Simulation summary

LAK on r2SCAN geometries predicts that an O atom (bonded to 1 In, 1 Ga and 1 Zn; 3.42 Å from the defect) at an O vacancy (charge +2; the missing O was bonded to 2 In and 1 Ga; nearest metals In at 2.2 Å, Ga at 2.3 Å, In at 2.4 Å, In at 3.3 Å and Ga at 3.6 Å) in low-density amorphous structure of InGaZnO4 at 5.53 grams per cubic centimetre (remark: such values missed their lab check; a learned potential made the glass) has a C_Q (e²qQ/h) of ¹⁷O of 5.02 MHz.